Computed values

compound, symmetry, system, method, remark, result
gallium monoarsenide, -, F(i) defect, r2SCAN with HSE06 band edges, "a lower state may be missing; spin-orbit coupling matters here, and is left out; a charge may not be stable", (1+/1−) transition level above the valence band 0.10 eV; (1+/1−) transition level below the conduction band 1.26 eV
amorphous In-Ga-Zn oxide (In:Ga:Zn = 1:1:4), -, "In atom (neighbours O at 2.11, 2.11, 2.12, 2.14 and 2.17 Å; nearest metal In at 3.15 Å; 3.03 Å from the defect) at an O vacancy (charge +1; the missing O was bonded to 1 In and 2 Zn; nearest metals Zn at 1.8 Å, In at 1.9 Å, Zn at 1.9 Å, Zn at 2.9 Å and In at 3.0 Å)", HSE06 on r2SCAN geometries, a learned potential made the glass; this form is never the stable one in HSE06, s contribution to the local spin moment in the PAW sphere -0.001 electrons; p-electron spin moment of the atom within its PAW sphere -0.001 electrons; local d spin magnetization in the PAW sphere 0.000 electrons
OH-terminated a-SiO2 (rearranged) after substitution of F for 0.7 OH per nm², -, cell area 1.45 nm², rev-vdW-DF2//r2SCAN+rVV10, one patch of a glass that a learned potential made, "shift of the vacuum level from the unmodified surface, relative to the potential deep in the slab 0.16 eV"
zirconium monosilicide, "Cmcm, no. 63", V(Zr) defect, PBEsol + defect scattering theory, not checked against measurements, "Δρ_0,avg/c in the dilute limit 52.4 μΩ cm per at.%"
carborundum, "F-43m, no. 216", "30-degree Shockley partial, Burgers vector 1/6⟨112⟩, line along ⟨110⟩, glide plane (111), core structure: shuffle set, without the glide set's core column, dipole array with cores 14 Å apart", r²SCAN, not checked against measurements, "min. ΔV_Voronoi/V_bulk, C core -4.0 %; maximum change in atomic Voronoi volume relative to bulk at the C core 36.6 %"
2H-molybdenum(IV) selenide, -, "F(i) defect, atoms exchanged with reservoirs of the pure elements", HSE06, a lower state may be missing; not checked against measurements, defect formation enthalpy with the Fermi energy at midgap -0.98 eV; q minimizing the formation energy E_f(q) at E_F = E_g/2 above the VBM -1 e; charge-state -1 formation energy (E_F at the VB maximum) -0.28 eV
Σ9 (114)[1-10] symmetric tilt grain boundary in bcc W, -, -, RPBE, the same calculation in r2SCAN missed its lab check, interfacial energy of the grain boundary 2.341 J/m2
cyclo[CH(SiI3)CHCHCHCH](ads) → Cp(ads) + SiI3(ads) on the Si-terminated (111) surface of C54-TiSi2, -, -, RPBE//rev-vdW-DF2, "a lower path, on which other bonds change too, may exist; the reactant is unbound in this method, so this means little", activation energy from the adsorbed reactant 0.86 eV
aqueous oxidation of the Si-H bond of Si(BH3⁻)(SiH3)(OH)-H (a cluster model of silicon with boron) by H2O2, -, "one-step oxidation pathway at c_etchant = 1 M, model with 3 additional explicit H₂O", PBE0-D3(BJ)/SMD//B3LYP-D4, "this method missed its lab check; B3LYP-D4 and ωB97M-V disagree, so the saddle may be misplaced", ΔG‡ at 25 °C (maximum rise in G from the reactants or any prior minimum) 111.3 kJ/mol; log10 of the Eyring rate constant per bond (s⁻¹) at 25 °C and 1 M etchant -6.7
alpha-aluminum(III) oxide, "R-3c, no. 167", "N(i) defect, charge +2, spin 1/2, about C1 symmetry, nucleus: N with 2 O at 1.33 to 1.37 Å and 1 Al at 1.92 Å, part of the defect and with the most spin", HSE06, "a lower, rearranged state exists", atomic p spin population ρ_p (PAW sphere) 0.519 electrons
single Ir adatom on the Rh(110) surface, -, -, GGA-PBEsol, functionals disagree on its spin, "adatom–Rh bond length (shortest) at the most stable site 2.50 Å; height h at the preferred adsorption site, above the top atom of the clean surface 1.20 Å; net atomic charge from Bader analysis at the most stable site -0.20 e; magnitude of the Hirshfeld atomic spin population N↑ − N↓ of the adatom at the minimum-energy site 0.00 Bohr magnetons"
wurtzite-structure GaN with an overall cation-site Sc fraction of 41.7% and the dopants filling adjacent cation layers along c in turn, -, "no applied stress or strain, modeled with a Ga28Sc20N48 cell", GGA-PBEsol, not checked against measurements, "clamped static relative permittivity perpendicular to the c axis 11.78; κ_33 (static, fixed strain) 12.92"
gaseous HfF4(NH3), -, name: amminetetrafluorohafnium, ωB97M-V//ωB97X-D3(BJ), not checked against measurements, vertical IP 12.99 eV; AIE (cation is a loosely bound fragment complex) 10.54 eV
LiTl, "Pm-3m, no. 221", r²SCAN geometry, HSE06, -, average Fermi velocity 15.0 ×10⁵ m/s
aqueous cleavage of the Si-N bond of Si(NH2)2F-NHSiH3 (a cluster model of silicon nitride) by H2O2 (keeping its O-O bond), -, "3 additional explicit H₂O, etchant at 1 mol L⁻¹, associative reaction path", PBE0-D3(BJ)/SMD//B3LYP-D4, "this method missed its lab check; the change with temperature is unreliable; probably overstates the barrier, as another protonated group would leave first; ωB97M-V's Si-N barriers are far below those from measured etch rates", log10 of the Eyring rate constant per bond (s⁻¹) at 80 °C and 1 M etchant 4.9
non-crystalline In-Zn oxide of metal composition In:Zn = 1:1, -, "O atom (bonded to 2 In and 2 Zn; 3.64 Å from the defect) at an O vacancy holding two H (charge +2; as one H on metal and a hydroxyl; the missing O was bonded to 3 In and 1 Zn; nearest metals Zn at 1.9 Å, In at 2.2 Å, In at 2.2 Å, In at 2.7 Å and Zn at 3.3 Å)", LAK on r2SCAN geometries, such values missed their lab check; a learned potential made the glass; the structure isn't a minimum in HSE06, ¹⁷O C_Q -1.58 MHz
amorphous InGaZnO4, -, "O atom (bonded to 1 In and 2 Zn; 3.77 Å from the defect) at an O vacancy holding two H (charge +2; as one H on metal and a hydroxyl; the missing O was bonded to 3 In; nearest metals In at 2.0 Å, In at 2.1 Å, In at 2.3 Å, Zn at 3.1 Å and In at 3.2 Å)", LAK on r2SCAN geometries, "such values missed their lab check; a learned potential made the glass; the sign means little, as η is near 1", ¹⁷O C_Q 5.07 MHz
ferroelectric orthorhombic hafnium(IV) oxide, -, H(i) defect, HSE06, a lower state may be missing, most positive stable charge state 1 e; lowest stable defect charge state -1 e
rutile TiO2, -, "(100) film at -2% biaxial strain, space group Pnnm, the ideal rutile cell's axes", PBEsol on r2SCAN+rVV10 geometries, not checked against measurements, site-averaged aa component of the Ti Born effective charge tensor 6.37 e; average Born dynamical charge of Ti along b 5.96 e; site-averaged BEC of Ti along c 7.64 e; site-averaged aa component of the O Born effective charge tensor -3.18 e; average Born dynamical charge of O along b -2.98 e; site-averaged BEC of O along c -3.82 e
"germanium-doped tetragonal-phase Hf0.5Zr0.5O2 (P42/nmc), doping level 9.38% of cation sites", -, "no applied stress, one SQS realization with cell contents Zr15Hf14Ge3O64", r2SCAN+rVV10, "the tetragonal cell is distorted, and is tetragonal only on average", mean Born effective charge on Ge atoms 3.96 e; mean Born effective charge on Hf atoms 5.28 e; mean Born effective charge on Zr atoms 5.36 e; mean Born effective charge on O atoms -2.60 e
aqueous cleavage of the Si-O bond of SiF2-O in the ring SiF2O(SiH2O)4 (a cluster model of SiO2) by acid hydrolysis with H3O⁺, -, "3 additional explicit H₂O, etchant at 1 mol L⁻¹, associative reaction path", ωB97M-V/SMD//B3LYP-D4, "this method missed its lab check; probably too high, as the hydronium must stay beside the bond", "relative Gibbs energy of intermediate 3 (adduct, 25 °C, separated reactants = 0) 73.4 kJ/mol; G_rel of the 4th TS (Si–O bond-breaking step, 25 °C, separated reactants as reference) 76.8 kJ/mol; ΔG of the product complex vs. separated reactants (25 °C) 54.2 kJ/mol"
a 3-layer stack of MoSi2N4 in AbBcBbA BcCaCcB CaAbAaC stacking, -, "sites lettered from the bottom, anions in capitals", rev-vdW-DF2, not checked against measurements, "lattice constant set equal to that of the freestanding monolayer 2.903 Å; interlayer binding energy per interface 22.91 meV/Å²; Δφ (electrostatic potential in vacuum, above minus below) 271.8 mV; vertical 2D polarization (up is positive) 2.407 pC/m"
a vacancy of Se beside a vacancy of Se across the layer in free-standing monolayer 1T-SnSe2, -, -, HSE06, depends on the cell's size; not checked against measurements, complex binding energy (positive means attraction) for neutral pair from neutral constituents 1.01 eV
Cl⁻ + ReCl4⁺ ion-pair channel of gas-phase ReCl5 under electron impact, -, -, PBE0-D3(BJ)//ωB97X-D3(BJ), not checked against measurements, thermodynamic threshold (T = 0 K) 7.35 eV
"ZrO2:Ce (Pca2₁, Ce on 6.25% of cation sites)", -, "(001) film, in-plane biaxial strain -1%, a single quasi-random Zr30Ce2O64 configuration", r2SCAN+rVV10, -, "crystal volume per cation-sublattice site 33.92 Å^3; average anion off-centering along the polar direction, relative to the fluorite sites 0.287 Å; mean biaxial stress (tension positive) -4.6 GPa"
isolated neutral Be–Hf diatomic system, -, lowest of the calculated electronic states, scalar-relativistic r2SCAN, -, E_HOMO at R = 1.6 Å -4.07 eV; E_HOMO at R = 1.8 Å -4.08 eV; E_HOMO at R = 2 Å -4.19 eV; E_HOMO at R = 2.2 Å -4.32 eV
the reaction BH3* → BH2* + H* on Mo(110) precovered with 1.7 (CH3)3CN per nm², -, 1.75 nm² cell, optB88-vdW//rev-vdW-DF2, the same calculation in rev-vdW-DF2 missed its lab check on clean surfaces' barriers; the clean surface's cell may differ in width, "transition-state destabilization relative to the clean surface, both energies referenced to the gas (positive = less stable) -0.12 eV"
amorphous oxide with a metal composition of In:Ga:Zn = 4:1:1, -, "O atom (bonded to 3 In; 2.54 Å from the defect) at an O vacancy holding one H (charge -1; as H on metal; the missing O was bonded to 2 In and 2 Ga; nearest metals Ga at 1.8 Å, Ga at 2.2 Å, In at 2.3 Å, In at 2.3 Å and Ga at 3.4 Å)", r²SCAN, "not checked against measurements; a learned potential made the glass; the structure isn't a minimum in HSE06; it may ionize in a larger cell; metals trap two of the electrons, and in HSE06 such forms are almost never as stable as charge +1; without the cell's charged background, about 0.2 eV higher per unit of positive charge; with the core hole its sign may differ", "O 1s binding energy shift in the initial-state approximation, relative to the O mean in the pristine film -0.23 eV; ΔE_B(O 1s, initial state) with respect to the same site in the defect-free cell 0.00 eV"
non-crystalline In-Ga oxide of metal composition In:Ga = 1:1, -, "O atom (bonded to 1 In and 2 Ga; to 2 In and 2 Ga without the defect; 2.98 Å from the defect) at interstitial H (charge -1; as H on metal; nearest metals In at 1.9 Å, In at 2.3 Å, In at 2.7 Å, In at 3.2 Å and Ga at 3.4 Å)", LAK on r2SCAN geometries, such values missed their lab check; a learned potential made the glass; usually not the lowest form at this charge, ¹⁷O C_Q 3.78 MHz
ZrO2 with an amorphous structure, -, "reaction Zr-O + NH3 → Zr-NH2 + H-O of one molecule with one Zr-O bond, for cleavage of one 2.03 Å bond selected for a low transition-state energy, where the attacked Zr has 7 O neighbors and the departing O has 3 Zr neighbors, with angles of 106° and 110° to the bond at that O", PBE0-D3(BJ) on r2SCAN+rVV10 geometries, not checked against measurements; a learned potential made the glass; other bonds change too; the search is unsure in glasses with a metal, reactant complex energy with respect to the isolated molecule and the empty glass -0.51 eV
aqueous Si-O scission with HF2⁻ as the etching species (Si(OSiH3)3-OSiH3 cluster for SiO2), -, "3 additional explicit H₂O, etchant at 1 mol L⁻¹, associative reaction path", ωB97M-V/SMD//B3LYP-D4, this method missed its lab check, "gas-phase electronic component of the free-energy barrier at 25 °C -70.8 kJ/mol; ΔΔG‡_solv (continuum model, 25 °C) 45.1 kJ/mol; zero-point component ΔE_ZPE of the Gibbs activation energy at 25 °C 14.6 kJ/mol; ΔH‡_thermal (25 °C, excl. ZPE) -2.4 kJ/mol; entropy term (-TΔS) of the free energy barrier at 25 °C 67.6 kJ/mol"
protonolysis reaction HfCl4(g) + N2H4(g) → Hf(NH2NH)Cl3(g) + HCl(g), -, -, transition-state theory with Eckart tunneling on PW6B95-D3(BJ)//ωB97X-D3(BJ), the same calculation in ωB97M-V missed its lab check on rates, log₁₀ of the rate coefficient in cm³ molecule⁻¹ s⁻¹ at 100 °C in the high-pressure limit -16.4; log₁₀ of the rate coefficient in cm³ molecule⁻¹ s⁻¹ at 200 °C in the high-pressure limit -15.8; log₁₀ of the rate coefficient in cm³ molecule⁻¹ s⁻¹ at 300 °C in the high-pressure limit -15.4; log₁₀ of the rate coefficient in cm³ molecule⁻¹ s⁻¹ at 400 °C in the high-pressure limit -15.1